Calculated properties

3C-SiC (F-43m, cubic) by PET-OMat-S (machine-learned potential) => bulk modulus 210 GPa; vs measured: bulk modulus 224 GPa (β (cubic))
K2Be2AsBi (P-6m2, hexagonal) by GGA-PBEsol => bulk modulus 34 GPa
simple cubic Bi by WC => bulk modulus 56 GPa; vs measured: Bi (R-3m): bulk modulus 31.5 GPa (298 K, isothermal)
Ba2ZrSnO6 (P4/mmm) by rigid-ion Morse (force field) => bulk modulus 167 GPa
CaInAs (P63/mmc, hexagonal) by GGA-PBE => bulk modulus 39 GPa
CaCl2 (R-3m, rhombohedral) by rev-vdW-DF2 => bulk modulus 19 GPa
MgPbSSe (R3m, rhombohedral) by SevenNet-0 (machine-learned potential) => bulk modulus 59 GPa
InF3 (Pm-3m, cubic) by GGA-PBEsol => bulk modulus 91 GPa
Mg2Ge2N3Cl3 (R3, rhombohedral) by PET-OMAD-S (machine-learned potential) => bulk modulus 78 GPa
ordered Al1.5Ga1.5As2Bi (Cm, monoclinic) by PET-OMAD-S+D3(BJ) (machine-learned potential) => bulk modulus 60 GPa
Ga3PAs2 (P3m1, trigonal) by LDA => bulk modulus 78 GPa
InGaAlSb3 (Cc, monoclinic) by PET-OMat-S (machine-learned potential) => bulk modulus 43 GPa